Calculated properties

Formula  Symmetry  Method  Remark  Conduction-band effective mass [m₀]
HfLi₂Na₂Te₄  C222, orthorhombic  DFT-r2SCAN  doubtful  1.37
NaPZn  P6̄m2, hexagonal  DFT-r2SCAN  doubtful  0.41
InBr2I  C2/m  DFT-r2SCAN  -  0.42
HfO₆SiZn₂  R3, rhombohedral  MGGAC  -  0.38